First-principles data

When A15 Mo3Al is calculated with hybrid DFT (HSE06), the theoretical E_g is 0.00 eV. In experiments on it, the band gap is 0 eV (A15, a metal, no gap).